Computed values

BaS2Te (space group Imm2) by r2SCAN+rVV10 -> electrons per atom (filled shells, Ba 5p) 6.0, band centre from the valence band top (filled shells, Ba 5p) -12.91 eV, electrons per atom (filled shells, Te 5s) 1.8, band centre from the valence band top (filled shells, Te 5s) -11.79 eV, electrons per atom (filled shells, Te 5p) 3.9, electrons per atom (filled shells, S 3p) 4.9
Rb3Ac3NpSe8 (space group R-3m) by r2SCAN+rVV10 -> electrons per atom (filled shells, Np 5f) 3.9, band centre from the valence band top (filled shells, Np 5f) -0.56 eV, electrons per atom (filled shells, Se 4p) 4.7, band centre from the valence band top (filled shells, Se 4p) -1.30 eV